First-principles data

We ran r2SCAN on Y3IrC4 [Immm] and found that its electrons per atom (filled shells, Y 4d) is 2.0, its band centre from the Fermi level (filled shells, Y 4d) is -3.40 eV, its electrons per atom (filled shells, Ir 5d) is 7.6, its band centre from the Fermi level (filled shells, Ir 5d) is -3.36 eV, its electrons per atom (filled shells, C 2p) is 3.2 and its band centre from the Fermi level (filled shells, C 2p) is -4.45 eV.